C6H12MgO14P2 (P-1) by r2SCAN+rVV10 shifted to the HSE06 gap -> n(589 nm) at 42° from c 1.52, index of refraction at 589 nm along a principal axis tilted 45° from a 1.64, index of refraction at 23° to the b-axis for a wavelength of 589 nm 1.76
Ba(SH)I (P63mc) by r2SCAN+rVV10 -> energy above the convex hull 76 meV atom⁻¹, crystal binding energy relative to isolated atoms 3.75 eV atom⁻¹, crystal density 3.73 g/cc, formation energy per atom including spin-orbit coupling -1.470 eV atom⁻¹
La2YRhO6 (P21/c) by r2SCAN meta-GGA -> Pugh ratio (K/G) 2.72, compressional wave velocity 6.08 km s⁻¹, transverse elastic wave velocity vt 3.02 km s⁻¹, average sound velocity 3.39 km s⁻¹, TD 421 K, minimum lattice thermal conductivity 1.2 W m⁻¹ K⁻¹
Hf6RuIr5 (P2/m), 193Ir nuclear gamma resonance (NGR) spectrum by r2SCAN meta-GGA -> ⟨δ⟩ relative to Ir metal 1.19 mm/s